First-principles data

DFT (r2SCAN) run on Al₆Cu₂Ru (P3̄m1), (101̄1) face, 9.9 Å thick finished: surface energy = 1.6 J/m2
HISS+SOC run on TiNbSi (P-62m), (10-10) surface, 11.7 Å film (remark: doubtful: it includes the strain energy of another functional's geometry) finished: surface energy = 2.8 J/m2
DFT-LDA run on Al₄GaPt (I4₁/amd), (110) face, 8.4 Å thick (remark: doubtful: it includes the strain energy of another functional's geometry) finished: surface energy = 1.5 J/m2
hybrid DFT (HSE06) run on SnTiZr (P4/nmm), (100) face, 9.9 Å thick (remark: doubtful: it includes the strain energy of another functional's geometry) finished: surface energy = 2.0 J/m2
hybrid DFT (HSE06) run on Ir4RhAl5 (P4/mmm), (110) surface, 4.2 Å film (remark: doubtful: it includes the strain energy of another functional's geometry) finished: surface energy = 2.4 J/m2
hybrid DFT (HSE06) run on Al₄Ge₂La₂Ni (I4/mmm), (101) face, 16.6 Å thick (remark: doubtful: it includes the strain energy of another functional's geometry) finished: surface energy = 1.1 J/m2
r2SCAN+D3(BJ)+SOC run on GeHfIr (Pnma), (100) face, 6.5 Å thick (remark: doubtful: it includes the strain energy of another functional's geometry) finished: surface energy = 2.3 J/m2
r2SCAN+SOC run on Ti2MoAu (Fm-3m), (110) surface, 6.7 Å film (remark: doubtful: it includes the strain energy of another functional's geometry) finished: surface energy = 2.2 J/m2
SevenNet-0 (machine-learned potential) run on CoNiZr₄ (I422), (100) face, 6.3 Å thick finished: surface energy = 2.0 J/m2
DFT (PBEsol) run on F₆KPt (R3̄), (112̄0) face, 3.7 Å thick finished: surface energy = 0.1 J/m2
DFT (r2SCAN) run on CoGeSc₂Si (C2/m), (010) face, 5.9 Å thick finished: surface energy = 2.1 J/m2
hybrid DFT (HSE06) run on AuCs₂CuSe₂ (C2/m), (010) face, 5.4 Å thick finished: surface energy = 0.2 J/m2